| Compound | System | Method | Remark | Result |
|---|---|---|---|---|
| free-standing HfO2 slab (parent phase: polar orthorhombic Pca21, orientation: (010), cation layers: 6) | polar axis c, with 2 HCl taken up on each face per 26 Å² cell | r2SCAN+rVV10 | not checked against measurements | ECN of cation layer 1 from each surface, averaged over the two sides 6.7; ECN of cation layer 2 from each surface, averaged over the two sides 6.9; ECN of cation layer 3 from each surface, averaged over the two sides 6.8 |
| free-standing Hf0.5Zr0.5O2 slab (parent phase: polar orthorhombic Pca21, orientation: (110), cation layers: 8) | polar axis c, Hf and Zr in alternate planes, with 3 HCl taken up on each face per 37 Å² cell | r2SCAN+rVV10 | not checked against measurements | ECN of cation layer 1 from each surface, averaged over the two sides 6.6; ECN of cation layer 2 from each surface, averaged over the two sides 6.3; ECN of cation layer 3 from each surface, averaged over the two sides 6.7; ECN of cation layer 4 from each surface, averaged over the two sides 6.7 |
| free-standing ZrO2 slab (parent phase: polar orthorhombic Pca21, orientation: (011), cation layers: 8) | polar axis c, with 2 H2O taken up on each face per 38 Å² cell | r2SCAN+rVV10 | not checked against measurements; it may have no barrier to the lower form; only metastable | ECN of cation layer 1 from the P+ surface 6.2; ECN of cation layer 2 from the P+ surface 6.9; ECN of cation layer 3 from the P+ surface 6.3; ECN of cation layer 4 from the P+ surface 6.4; ECN of cation layer 5 from the P+ surface 6.3; ECN of cation layer 6 from the P+ surface 6.6 |